At the DFT (PBEsol) level, KYPt4 in R-3m, No. 166 shows a shear modulus of elasticity of 54 GPa and an elastic modulus (E) of 143 GPa. At the r2SCAN+rVV10 level, LiTaB3 in R-3m, No. 166 shows a shear modulus of elasticity of 66 GPa and an elastic modulus (E) of 159 GPa. According to r2SCAN meta-GGA, VCr2C in Cmcm, No. 63 has a shear modulus of elasticity of 158 GPa and an elastic modulus (E) of 403 GPa. At the r2SCAN meta-GGA level, TiMoRe2 in Fm-3m shows a shear modulus of elasticity of 147 GPa and an elastic modulus (E) of 377 GPa. At the r2SCAN meta-GGA level, Zr3Nb2Ga3B in P63/mcm, No. 193 shows a shear modulus of elasticity of 65 GPa and an elastic modulus (E) of 169 GPa. According to r2SCAN meta-GGA, Y9Hf2N13 in P4/mmm, No. 123 has a shear modulus of elasticity of 82 GPa and an elastic modulus (E) of 211 GPa. According to DFT (PBEsol), Th2Ru2In in Cmmm, No. 65 has a shear modulus of elasticity of 39 GPa and an elastic modulus (E) of 103 GPa. At the r2SCAN meta-GGA level, MnIr2Be in Fm-3m, No. 225 shows a shear modulus of elasticity of 128 GPa and an elastic modulus (E) of 328 GPa. At the r2SCAN meta-GGA level, Cs3BS3 in R-3c, No. 167 shows a shear modulus of elasticity of 7 GPa and an elastic modulus (E) of 17 GPa. At the r2SCAN meta-GGA level, V2TeO7 in P212121, No. 19 shows a shear modulus of elasticity of 13 GPa and an elastic modulus (E) of 30 GPa. At the r2SCAN meta-GGA level, ThSiS4 in I-42d, No. 122 shows a shear modulus of elasticity of 27 GPa and an elastic modulus (E) of 70 GPa. According to r2SCAN meta-GGA, Ce2ZrO6 in C2/c, No. 15 has a shear modulus of elasticity of 72 GPa and an elastic modulus (E) of 187 GPa. At the r2SCAN meta-GGA level, Sc3BO6 in Pnma, No. 62 shows a shear modulus of elasticity of 86 GPa and an elastic modulus (E) of 223 GPa. At the r2SCAN meta-GGA level, Mn2FeGa3 in P4/mmm, No. 123 shows a shear modulus of elasticity of 64 GPa and an elastic modulus (E) of 162 GPa. According to r2SCAN meta-GGA, PtV2O6 in C2/c has a shear modulus of elasticity of 26 GPa and an elastic modulus (E) of 69 GPa. According to r2SCAN meta-GGA, ZrIr2Zn in P4/mmm, No. 123 has a shear modulus of elasticity of 84 GPa and an elastic modulus (E) of 222 GPa.